Within PET-OMAD-S (machine-learned potential), ordered Cd₀.₈Zn₀.₂S₀.₂Te₀.₈ (space group Cm, monoclinic) (remark: without LO-TO splitting) is found to have a highest Γ-point phonon frequency of 283 1/cm.